[rev-vdW-DF2] tetragonal BaSr₃Te₄ (space group No. 123): K_0 = 36 GPa
[PBEsol] triclinic Sc₄In₃GaO₁₂ (space group No. 2): K_0 = 165 GPa
[PBEsol] cubic Y₆AlGaC₂ (space group No. 225): K_0 = 83 GPa
[SevenNet-0 (machine-learned potential)] tetragonal MgTi₂Cr (space group No. 123): K_0 = 116 GPa
[PBEsol] tetragonal NaBeP (space group No. 129): K_0 = 53 GPa
[PBEsol] trigonal MoAlN₂ (space group No. 156): K_0 = 226 GPa
[PBEsol] orthorhombic Pt₃Au₆Zn₂Hg (space group No. 35): K_0 = 174 GPa
[PET-OMAD-S (machine-learned potential)] trigonal Sc₂InAlN₄ (space group No. 156): K_0 = 145 GPa
[rVV10] rhombohedral InGeS (space group No. 166): K_0 = 37 GPa
[PBEsol] orthorhombic ZrRuGa (space group No. 74): K_0 = 180 GPa
[PET-OMat-S (machine-learned potential)] trigonal RbMgSbCl₆ (space group No. 149): K_0 = 14 GPa
[PBEsol] cubic In₄Te₃N (space group No. 221): K_0 = 54 GPa
[PET-MAD-S 1.6 (machine-learned potential)] tetragonal LaYAgAl (space group No. 99): K_0 = 54 GPa
[PBEsol] tetragonal HfZr₄TiN₆ (space group No. 99): K_0 = 272 GPa
[MACE-MPA-0 (machine-learned potential)] monoclinic Pb₂BiNbO₆ (space group No. 12): K_0 = 116 GPa
[MACE-MPA-0 (machine-learned potential)] orthorhombic BaSrSb₂O₄Cl₂ (space group No. 38): K_0 = 41 GPa
[PET-OMat-S (machine-learned potential)] monoclinic NaAlSnTe₂Se₂ (space group No. 5): K_0 = 14 GPa
[PET-OMat-S (machine-learned potential)] trigonal TaNbMo₄ (space group No. 164): K_0 = 229 GPa
[PBEsol] tetragonal SrAgPd₂Ga (space group No. 119): K_0 = 81 GPa
[PBEsol] trigonal AgCu₃In₂ (space group No. 156): K_0 = 97 GPa
[HSE06] tetragonal Cs₂SCl₄Br₂ (space group No. 139): K_0 = 9 GPa
[B3LYP] monoclinic Ca₂SnGeS₄ (space group No. 10): K_0 = 56 GPa
[PET-OMat-S (machine-learned potential)] LiNbTe2 (space group P63/mmc): K_0 = 49 GPa
[SevenNet-0 (machine-learned potential)] rhombohedral YInSe₃ (space group No. 161): K_0 = 53 GPa
[SevenNet-l3i5 (machine-learned potential)] trigonal Na₆OTe₂ (space group No. 164): K_0 = 24 GPa
[PBEsol] CdPb2SSe2 (space group Cmc21): K_0 = 39 GPa
[LDA] hexagonal CaO (space group No. 194): K_0 = 103 GPa [experiment: CaO (rock salt, Fm-3m): bulk modulus 112.5 GPa (298 K, adiabatic, from single-crystal elastic constants, ultrasonic pulse)]
[PET-OMat-S (machine-learned potential)] Cs4Na2Li2Te3Se (space group Fmm2): K_0 = 14 GPa
[r2SCAN] tetragonal In₅P₄As (space group No. 119): K_0 = 66 GPa
[PET-OMAD-S+D3(BJ) (machine-learned potential)] orthorhombic Na₂HgCl₄ (space group No. 65): K_0 = 19 GPa
[PET-MAD-S 1.6+D3(BJ) (machine-learned potential)] tetragonal SnSi₄C₅ (space group No. 119): K_0 = 197 GPa
[PET-OMAD-S (machine-learned potential)] rhombohedral In₃B₂P₂Sb₃ (space group No. 160): K_0 = 55 GPa